Computed values

Calculations on MoF5 [C2/c, #15] with r²SCAN+rVV10 yield a mean distance from Mo to its 6 nearest neighbours of 1.897 Å. With r²SCAN+rVV10, we obtain for ZnMoS4 [P2/c] a mean distance from Mo to its 6 nearest neighbours of 2.391 Å. With HSE06, we obtain for Si2MoWO10 [P-1, #2] a mean distance from Mo to its 6 nearest neighbours of 1.884 Å. With r²SCAN, we obtain for MoW2H3 [Cmcm, #63] a mean distance from Mo to its 6 nearest neighbours of 2.058 Å. Calculations on ordered Mo0.5W0.5O3 [P-1, #2] with PBEsol yield a mean distance from Mo to its 6 nearest neighbours of 1.925 Å.